Q: What does HSE06+D3(BJ) give for vulcanite CuTe (Pmmn) (+1.5% biaxial strain in the (001) plane)?
A: The energy relative to the unstrained structure is 3.504 meV per atom and the half-trace of the in-plane stress tensor (compression negative) is 1.729 GPa.

Task: estimate the DFT-LDA result for In2Bi2Se5 (P-3m1) (-3% biaxial strain in the (0001) plane).
Answer: energy relative to the unstrained structure 12.55 meV per atom and half-trace of the in-plane stress tensor (compression negative) -2.544 GPa

Q: What does r²SCAN give for SrSiO3 (Pm-3m) (-0.8% uniaxial strain along [110])?
A: The energy relative to the unstrained structure is 0.905 meV per atom and the uniaxial tensile stress (negative in compression) is -3.393 GPa.

Task: estimate the r²SCAN result for GaAl2BN4 (I-4) (-1% biaxial strain in the (001) plane).
Answer: energy relative to the unstrained structure 2.321 meV per atom and half-trace of the in-plane stress tensor (compression negative) -3.786 GPa

Task: estimate the optB88-vdW result for ScSnSbTe4 (R3m) (+2% uniaxial strain along [0001]).
Answer: energy relative to the unstrained structure 1.583 meV per atom and uniaxial tensile stress (negative in compression) 0.777 GPa

Task: estimate the PET-OMat-S (machine-learned potential) result for InAl2NAs2 (Imm2) (-0.75% biaxial strain in the (100) plane).
Answer: energy relative to the unstrained structure 1.255 meV per atom and half-trace of the in-plane stress tensor (compression negative) -1.292 GPa

Task: estimate the GGA-PBEsol result for PbCdSn2Se4 (C2/m) (-1.5% biaxial strain in the (010) plane).
Answer: energy relative to the unstrained structure 3.463 meV per atom and half-trace of the in-plane stress tensor (compression negative) -1.456 GPa

Task: estimate the vdW-DF-cx result for ScInN2 (R3m) (+1.5% uniaxial strain along [0001]).
Answer: energy relative to the unstrained structure 1.851 meV per atom and uniaxial tensile stress (negative in compression) 2.659 GPa

Q: What does PET-OMat-S (machine-learned potential) give for Al5P3As2 (R3m) (+2.4% biaxial strain in the (0001) plane)?
A: The energy relative to the unstrained structure is 12.64 meV per atom and the half-trace of the in-plane stress tensor (compression negative) is 3.757 GPa.

Q: What does r²SCAN give for GeSiC2 (P-4m2) (+3% biaxial strain in the (001) plane)?
A: The energy relative to the unstrained structure is 24.38 meV per atom and the half-trace of the in-plane stress tensor (compression negative) is 11.37 GPa.

Q: What does r²SCAN+D3(BJ)-ATM give for 8H-SiC (-1.5% uniaxial strain along [1-100])?
A: The energy relative to the unstrained structure is 3.653 meV per atom and the uniaxial tensile stress (negative in compression) is -7.626 GPa.

Q: What does DFT-LDA give for chalcopyrite CuGaSe2 (I-42d) (+2.25% biaxial strain in the (110) plane)?
A: The energy relative to the unstrained structure is 9.091 meV per atom and the half-trace of the in-plane stress tensor (compression negative) is 3.003 GPa.

Q: What does r²SCAN give for CdBe2S2Se (Imm2) (-0.8% uniaxial strain along [100])?
A: The energy relative to the unstrained structure is 0.409 meV per atom and the uniaxial tensile stress (negative in compression) is -0.905 GPa.

Task: estimate the r²SCAN result for Rb2LiBi (Cmcm) (-2% biaxial strain in the (001) plane).
Answer: energy relative to the unstrained structure 2.621 meV per atom and half-trace of the in-plane stress tensor (compression negative) -0.519 GPa

Q: What does r²SCAN give for Pb3SeTe2 (Immm) (-1% biaxial strain in the (001) plane)?
A: The energy relative to the unstrained structure is 1.832 meV per atom and the half-trace of the in-plane stress tensor (compression negative) is -0.906 GPa.

Q: What does PET-OMat-S (machine-learned potential) give for MgZn5Te6 (P3m1) (+0.8% biaxial strain in the (10-10) plane)?
A: The energy relative to the unstrained structure is 0.832 meV per atom and the half-trace of the in-plane stress tensor (compression negative) is 0.558 GPa.

Task: estimate the MACE-MPA-0 (machine-learned potential) result for LaCeIr2Ga6 (Amm2) (-1% biaxial strain in the (001) plane).
Answer: energy relative to the unstrained structure 0.820 meV per atom and half-trace of the in-plane stress tensor (compression negative) -0.684 GPa

Task: estimate the r²SCAN result for MgScNO (P4/mmm) (+2.4% uniaxial strain along [001], other dimensions held).
Answer: energy relative to the unstrained structure 5.956 meV per atom and uniaxial tensile stress (negative in compression) 7.536 GPa

Task: estimate the MEAM (force field) result for CoCu5 (P4/mmm) (+0.75% uniaxial strain along [001]).
Answer: energy relative to the unstrained structure 0.186 meV per atom and uniaxial tensile stress (negative in compression) 0.679 GPa

Task: estimate the rVV10 result for LaFClI (R3m) (+1.5% biaxial strain in the (0001) plane, other dimensions held).
Answer: energy relative to the unstrained structure 4.890 meV per atom and half-trace of the in-plane stress tensor (compression negative) 1.816 GPa

Q: What does r²SCAN+D3(BJ)-ATM give for tetragonal BaO2 (I4/mmm) (+1.5% uniaxial strain along [001], other dimensions held)?
A: The energy relative to the unstrained structure is 1.587 meV per atom and the uniaxial tensile stress (negative in compression) is 1.978 GPa.

Q: What does HSE06+D3(BJ) give for Rb2ZrCl6 (R-3) (+3.6% biaxial strain in the (11-20) plane)?
A: The energy relative to the unstrained structure is 6.357 meV per atom and the half-trace of the in-plane stress tensor (compression negative) is 0.878 GPa.

Q: What does MS1 give for YScIn2N4 (Pmm2) (-3% uniaxial strain along [001], other dimensions held)?
A: The energy relative to the unstrained structure is 14.25 meV per atom and the uniaxial tensile stress (negative in compression) is -11.10 GPa.

Q: What does WC give for GeSi2 (P3m1) (-1.2% uniaxial strain along [0001])?
A: The energy relative to the unstrained structure is 1.595 meV per atom and the uniaxial tensile stress (negative in compression) is -2.018 GPa.